First-principles data

Crystal; Symmetry; Case; Method; Remark; Result
CoAlO3; R3c; -; r²SCAN; -; V/N 8.5 Å³/atom
beta-Y2Si2O7; C2/m; -; r²SCAN; -; electronic part of the relative permittivity at the r²SCAN level 3.06
Rh3Ge2; P-3m1; -; PBEsol; -; ΔHf -0.51 eV/atom
tetragonal K6InP2; I4/mcm, no. 140; -; r²SCAN+rVV10, for the best-conducting or the mean polarisation; above a zero of ε1 at 1.14 eV that is too damped to count; Epl of the lowest plasmon mode (best-conducting or average polarization) 6.35 eV
trigonal ZnGa2ZrN4; P3m1, no. 156; temperature: 300; Boltzmann equation in PET-MAD, on a structure that the potential relaxed and DFT didn't; -; "average κL at 300 K (MLIP, BTE) 20.70 W/m·K; κL along the highest-κL direction (BTE, MLIP, 300 K) 24.73 W/m·K; lowest directional lattice thermal conductivity at 300 K from the Boltzmann transport equation with a machine-learning interatomic potential 12.65 W/m·K; lattice thermal conductivity anisotropy ratio κ_max/κ_min at 300 K (BTE, machine-learned potential) 1.95; Tr(κL)/3 of the isotope-pure crystal at 300 K from the phonon Boltzmann equation with an ML interatomic potential 22.13 W/m·K; average phonon linewidth-to-frequency ratio at 300 K from the Boltzmann transport equation with a machine-learned interatomic potential 1.38 %"
rhombohedral ordered InSe0.25S0.75; R3m, no. 160; -; DD-RSH-CAM with spin-orbit coupling; -; computed VBM–CBM gap 1.87 eV
SrY3Te4; R-3m; -; r²SCAN; -; reflectance contrast between polarisations at 555 nm 2 points
tetragonal ZnGeAs2 (001) surface; P-4m2, no. 115; -; r²SCAN+rVV10; -; surface energy γ 0.80 J/m2